Simulation summary

With r²SCAN+U, we obtain for monoclinic CoO8Te3Zn (#5) a C11 of 74.7 GPa, a C12 of 37.8 GPa, a C13 of 35.3 GPa, a C22 of 111 GPa, a C23 of 23.8 GPa and a C33 of 88.5 GPa. With DFT (r2SCAN), we obtain for CaIr2GaGe (P4/nmm) a CIE L* of 78, an a* coordinate in CIELAB color space of 1, a colour coordinate b* of 2 and a chroma (C*ab) of 3. With r²SCAN+rVV10, we obtain for monoclinic AgCsI3K (#11) an E_form of -1.23 eV/atom. Calculations on tetragonal Br6SeTl2 (#87) with r²SCAN+rVV10 yield a bulk modulus K of 22 GPa. Calculations on rhombohedral PdS6Zr3 (#148) with DFT (r2SCAN) (remark: metallic, and in good metals electrons carry most of the heat) yield a B/G of 2.42, a longitudinal sound velocity of 4.56 km s⁻¹, a shear wave velocity of 2.35 km s⁻¹, an average acoustic velocity of 2.63 km s⁻¹, a θ_Debye of 285 K and a κ_min of 0.68 W/(m K). With DFT (r2SCAN), we obtain for orthorhombic GdMg3Tl2Y2Zn (#38) an EFG tensor eigenvalue Vzz for Zn of -1.72 ×10²¹ V/m², a Zn-site field-gradient asymmetry parameter of 0.14, a Zn NQCC (absolute value) of 5.07 MHz, a frequency of the uppermost Zn NQR line of 1.51 MHz, an EFG tensor eigenvalue Vzz for Tl of -21.7 ×10²¹ V/m² and a Tl-site field-gradient asymmetry parameter of 0.08. Calculations on tetragonal GaMgNiPt (#119) with DFT (r2SCAN) yield a Bader volume averaged over Mg sites of 4.9 Å3, a Bader volume averaged over Ni sites of 14.1 Å3, a Bader volume averaged over Pt sites of 23.0 Å3 and a Bader volume averaged over Ga sites of 13.3 Å3. Calculations on L1₂-ordered AgPt3 with DFT (r2SCAN) yield a Bader volume averaged over Pt sites of 16.4 Å3 and a Bader volume averaged over Ag sites of 13.3 Å3. Calculations on Ba2Pt4CuAs3 (P-4m2) with DFT (r2SCAN) yield a Bader partial charge averaged over Ba sites of 1.31 e, a Bader partial charge averaged over Pt sites of -0.66 e, a Bader partial charge averaged over Cu sites of 0.20 e and a Bader partial charge averaged over As sites of -0.06 e. Calculations on Cr5Se8 (C2/m) with DFT (r2SCAN) yield a magnetization M of 1.08 μB per atom. With DFT (r2SCAN), we obtain for tetragonal IrPdZnZr (#119) a 3d-projected electron count per Zn site in the occupied bands of 10 and an occupied Zn 3d band center relative to the Fermi level of -7.40 eV. With r²SCAN shifted to the HSE06 gap, we obtain for monoclinic O6PbPu2 (#12) a refractive index extrapolated to infinite wavelength of 2.09, a high-frequency dielectric constant of 4.36, a refractive index n (λ = 589 nm) of 2.17, a birefringence in the long-wavelength limit of 0.367, a birefringence Δn at 589 nm of 0.397 and an Abbe number of 16. Calculations on monoclinic Co3IrNi4 (#12) with DFT (r2SCAN) yield a μ0M of 1.18 T and a Fermi-level spin polarization of -61 %. With DFT (r2SCAN), we obtain for orthorhombic LiRaS3Y (#63) a hole effective mass along c of 0.75 mₑ, a mh* (∥ a) of 1.3 mₑ and a mh* (∥ b) of 1.3 mₑ. With DFT (r2SCAN), we obtain for rhombohedral MgO12Zr6 (#148) an atomic volume of 11.7 Å^3/atom. With DFT (r2SCAN), we obtain for tetragonal CaGaPt2Sn (#129) an unscreened intraband plasma energy of 4.66 eV, a lowest principal unscreened plasma frequency of 2.93 eV, an energy of the lowest-lying plasmon of 14.04 eV, a plasmonic quality factor −ε1/ε2 at 633 nm of 1.1, a solar absorptance αs (opaque) of 34 % and a VLT (10 nm film) of 42 %.